{"formula": "Al13 C28 Hf7 Sc15", "sg": "R3, no. 146", "xc": "DFT-r2SCAN", "net moment [μB per atom]": 0.00}
{"formula": "Co4SnS8", "sg": "F-43m", "xc": "DFT-r2SCAN", "bulk modulus [GPa]": 82}
{"formula": "Cs3BiO", "sg": "Cm", "case": "interstitial H", "xc": "r2SCAN+rVV10, against HSE06's band edges", "defect's donor level, below the conduction-band bottom [eV]": 0.98, "defect's acceptor level, above the valence-band top [eV]": 0.31, "defect's deepest level, from the nearer band edge [eV]": 0.31, "formation energy of interstitial H⁺ at the valence-band top [eV]": 0.56}
{"formula": "Cs3 Ga1 In4 Pd3", "sg": "P-6m2, no. 187", "xc": "r2SCAN+rVV10", "share of the equilibrium shape on its main form of face [%]": 65, "elongation of the equilibrium shape": 1}